Crystal & Space group & Method & Result \\
\hline
Mn5V(PO4)6 & P1 & r²SCAN+U & hole eff. mass (9° from ab-plane normal) 34 m_e \\
lead gallium fluoride Pb5Ga3F19 & I4cm & r2SCAN & hole effective mass along [001] 2.9 m_e \\
Ca2SBr2 & R-3m & r²SCAN+rVV10 & hole effective mass m_h* in the (001) plane 2.1 m_e; hole effective mass along [001] 0.64 m_e \\
Sr3CoN3 & P63/m & r2SCAN & hole effective mass m_h* in the (001) plane 4.2 m_e; hole effective mass along [001] 4.0 m_e \\
C5H9CdClN2S3 & P-1 & r²SCAN+rVV10 & effective mass of holes at 9° to the bc-plane normal 3.6 m_e; hole eff. mass (11° from ab-plane normal) 8.2 m_e; effective mass of holes at 4° to the b-axis 16 m_e \\
Tl2HfW3O12 & R-3m & r2SCAN & hole effective mass m_h* in the (001) plane 3.9 m_e; hole effective mass along [001] 1.4 m_e \\
potassium protactinium oxide K5PaO5 & C2/m & r2SCAN & hole effective mass along a direction 26° from [101] 2.9 m_e; b-axis hole effective mass 6.9 m_e; hole effective mass along a direction 5° from [10−1] 9.7 m_e \\
ordered Cs2K0.5Li0.5GaF6 & R-3m & r2SCAN & hole effective mass m_h* in the (001) plane 44 m_e \\
C2H6N6 & P21/c & r²SCAN+rVV10 & hole effective mass perpendicular to the ab plane 5.0 m_e; b-axis hole effective mass 14 m_e; a-axis hole effective mass 42 m_e \\
cerium dysprosium sulfide CeDyS3 & Pnma & r2SCAN & b-axis hole effective mass 12 m_e; a-axis hole effective mass 29 m_e; hole effective mass along [001] 30 m_e \\
ordered ZnSnSb1.5P0.5 & C2 & r²SCAN+rVV10 & hole mass 18° off the a-axis 0.11 m_e; b-axis hole effective mass 0.32 m_e; hole eff. mass (18° from ab-plane normal) 1.4 m_e \\
lithium silver uranium telluride Li3AgU2Te6 & C2/m & r²SCAN+rVV10 & b-axis hole effective mass 3.3 m_e; effective mass of holes at 5° to the bc-plane normal 3.4 m_e; hole band mass in a direction inclined at 5° to [001] 12 m_e \\
scandium chromium vanadium oxide Sc2CrVO6 & R3 & r²SCAN+U & hole effective mass m_h* in the (001) plane 25 m_e \\
C11H11Cl2N3O3 & P-1 & r²SCAN+rVV10 & hole mass 5° off the a-axis 1.1 m_e; effective mass of holes at 2° to the b-axis 12 m_e \\
bismuth nickel aluminum oxide Bi2NiAlO6 & R3 & r²SCAN+U & hole effective mass m_h* in the (001) plane 7.5 m_e; hole effective mass along [001] 1.8 m_e \\
BaLa2O8Te & P-1 & r2SCAN & hole effective mass along a direction 2° from [1−10] 2.6 m_e; hole effective mass along a direction 12° from [11−1] 8.4 m_e; hole band mass in a direction inclined at 16° to [001] 20 m_e \\